First-principles data

Compound  Space group  Case  Theory  Result
Ga$_2$AgV  P4/mmm  -  GGA-PBEsol  product of resistivity and electron mean free path in the ab plane 14.59 10⁻¹⁶ Ω m²; ρλ product along [001] 17.26 10⁻¹⁶ Ω m²; ν$_{VRH}$ 0.343; polycrystalline longitudinal sound velocity 4.742 km s⁻¹; v$_t$ (polycrystal) 2.317 km s⁻¹; θ$_D$ from the mean sound velocity 315.6 K
GaZr$_2$  I4/mmm  -  GGA-PBEsol  product of resistivity and electron mean free path in the ab plane 9.625 10⁻¹⁶ Ω m²; ρλ product along [001] 16.64 10⁻¹⁶ Ω m²
V$_2$CGa  R-3m  -  r²SCAN  product of resistivity and electron mean free path in the ab plane 11.73 10⁻¹⁶ Ω m²; ρλ product along [001] 11.51 10⁻¹⁶ Ω m²
HfPdZn4  P6/mmm  -  GGA-PBEsol  product of resistivity and electron mean free path in the ab plane 18.30 10⁻¹⁶ Ω m²; ρλ product along [001] 13.09 10⁻¹⁶ Ω m²; ν$_{VRH}$ 0.306; polycrystalline longitudinal sound velocity 4.583 km s⁻¹; v$_t$ (polycrystal) 2.425 km s⁻¹; θ$_D$ from the mean sound velocity 327.8 K
Zr$_3$Ag  P-6m2  -  GGA-PBEsol  product of resistivity and electron mean free path in the ab plane 11.43 10⁻¹⁶ Ω m²; ρλ product along [001] 10.15 10⁻¹⁶ Ω m²
TiNbC$_2$  P4/mmm  -  r2SCAN+D3(BJ)-ATM  product of resistivity and electron mean free path in the ab plane 9.720 10⁻¹⁶ Ω m²; ρλ product along [001] 9.404 10⁻¹⁶ Ω m²
ZnNi$_2$V  P4/mmm  -  r²SCAN  product of resistivity and electron mean free path in the ab plane 9.071 10⁻¹⁶ Ω m²; ρλ product along [001] 8.821 10⁻¹⁶ Ω m²
ZnZr$_2$Sc  I-4m2  -  r²SCAN  product of resistivity and electron mean free path in the ab plane 14.31 10⁻¹⁶ Ω m²; ρλ product along [001] 12.63 10⁻¹⁶ Ω m²
AlTi$_2$N  R-3m  -  r2SCAN+rVV10  product of resistivity and electron mean free path in the ab plane 14.93 10⁻¹⁶ Ω m²; ρλ product along [001] 14.83 10⁻¹⁶ Ω m²; energy relative to the P63/mmc phase 68.34 meV per atom
Ga$_2$BaSb  P4mm  -  r²SCAN  product of resistivity and electron mean free path in the ab plane 24.69 10⁻¹⁶ Ω m²; ρλ product along [001] 392.9 10⁻¹⁶ Ω m²
NiSi2  Fm-3m  +1.2% biaxial strain in the (111) plane  GAM  product of resistivity and electron mean free path in the ab plane 11.81 10⁻¹⁶ Ω m²; ρλ product along [001] 12.94 10⁻¹⁶ Ω m²
TaPtCu  P-6m2  -  r²SCAN  product of resistivity and electron mean free path in the ab plane 10.76 10⁻¹⁶ Ω m²; ρλ product along [001] 6.289 10⁻¹⁶ Ω m²
Pt$_3$Se$_2$  R32  -  GGA-PBEsol  product of resistivity and electron mean free path in the ab plane 24.27 10⁻¹⁶ Ω m²; ρλ product along [001] 18.12 10⁻¹⁶ Ω m²; ν$_{VRH}$ 0.404; polycrystalline longitudinal sound velocity 3.636 km s⁻¹; v$_t$ (polycrystal) 1.459 km s⁻¹; θ$_D$ from the mean sound velocity 186.1 K
PtSrP  P-6m2  -  GGA-PBEsol  product of resistivity and electron mean free path in the ab plane 10.76 10⁻¹⁶ Ω m²; ρλ product along [001] 70.76 10⁻¹⁶ Ω m²
PtZn2  I4/mmm  -  r²SCAN  product of resistivity and electron mean free path in the ab plane 10.69 10⁻¹⁶ Ω m²; ρλ product along [001] 7.540 10⁻¹⁶ Ω m²
AlNiZr  P6$_3$/mmc  -  GGA-PBEsol  product of resistivity and electron mean free path in the ab plane 16.35 10⁻¹⁶ Ω m²; ρλ product along [001] 9.216 10⁻¹⁶ Ω m²; ν$_{VRH}$ 0.381
ZnCuZrHf  P4mm  on the lattice of HfZrPdZn  GGA-PBEsol  product of resistivity and electron mean free path in the ab plane 10.48 10⁻¹⁶ Ω m²; ρλ product along [001] 16.41 10⁻¹⁶ Ω m²
NiTi$_3$  P4/mmm  -  r²SCAN  product of resistivity and electron mean free path in the ab plane 10.35 10⁻¹⁶ Ω m²; ρλ product along [001] 13.58 10⁻¹⁶ Ω m²
Pt2Cu  I4/mmm  -  GGA-PBEsol  product of resistivity and electron mean free path in the ab plane 5.027 10⁻¹⁶ Ω m²; ρλ product along [001] 7.785 10⁻¹⁶ Ω m²
GaZr$_2$Sb$_3$  P-4m2  -  GGA-PBEsol  product of resistivity and electron mean free path in the ab plane 15.76 10⁻¹⁶ Ω m²; ρλ product along [001] 94.21 10⁻¹⁶ Ω m²; ν$_{VRH}$ 0.216; polycrystalline longitudinal sound velocity 5.014 km s⁻¹; v$_t$ (polycrystal) 3.017 km s⁻¹; θ$_D$ from the mean sound velocity 355.2 K
SnZnCa  P4/nmm  -  GGA-PBEsol  product of resistivity and electron mean free path in the ab plane 28.73 10⁻¹⁶ Ω m²; ρλ product along [001] 66.84 10⁻¹⁶ Ω m²; ν$_{VRH}$ 0.271; polycrystalline longitudinal sound velocity 4.008 km s⁻¹; v$_t$ (polycrystal) 2.245 km s⁻¹; θ$_D$ from the mean sound velocity 258.7 K
ordered In$_{0.5}$Al$_{0.5}$Au  P4/mmm  -  r²SCAN  product of resistivity and electron mean free path in the ab plane 7.800 10⁻¹⁶ Ω m²; ρλ product along [001] 7.652 10⁻¹⁶ Ω m²
RuGe  R-3m  -  GGA-PBEsol  product of resistivity and electron mean free path in the ab plane 6.624 10⁻¹⁶ Ω m²; ρλ product along [001] 7.926 10⁻¹⁶ Ω m²
SrCu2P  I-4m2  -  r²SCAN  product of resistivity and electron mean free path in the ab plane 20.48 10⁻¹⁶ Ω m²; ρλ product along [001] 14.69 10⁻¹⁶ Ω m²